Crystal; Symmetry; System; Method; Remark; Result
LiCrTe2; P-3m1; -; PBEsol; -; bulk modulus 43 GPa
InAgMg₅; P4/mmm, No. 123; -; vdW-DF-C09; -; bulk modulus 46 GPa
C₁₈H₄F₄N₄S₄; P1̄, No. 2; external pressure of 2 GPa; LDA; -; calculated smallest direct gap 1.389 eV
germyl chloride; Cmc2₁, No. 36; (001) in-plane biaxial strain of -1%; rVV10; -; volume 15.3 Å³ per atom
InRh₂Mn; P4/mmm, No. 123; -; PBEsol; -; "density of states within about 0.2 eV of the Fermi level 0.625 states/eV per atom; mean Fermi velocity 2.471 10⁵ m/s; spin polarisation near the Fermi level 71.83 %; largest spin moment on one atom 3.551 μB"
IrAg₂Br₆; Fm3̄m, No. 225; -; PBEsol; without LO-TO splitting; highest zone-center phonon frequency 256 cm⁻¹
In3AlAs2Sb2; P3m1; -; MACE-MPA-0 (machine-learned potential); -; formation energy -0.17 eV per atom
GaCuPd₂; P4/mmm, No. 123; -; MGGAC; -; "density of states within about 0.2 eV of the Fermi level 0.188 states/eV per atom; mean Fermi velocity 6.355 10⁵ m/s"